crystal  space group  case  theory  remark  result
monoclinic Ca5As4P4  C2/m  (010)-oriented surface, 6.0 Å slab  HSE06  -  computed smallest valence-to-conduction band gap at the same k-point 1.781 eV
NiGe  P4/nmm  (001) surface, 14.4 Å film  HSE06  doubtful  electronic DOS in a window of about ±0.2 eV centered on the Fermi energy 0.413 states/eV per atom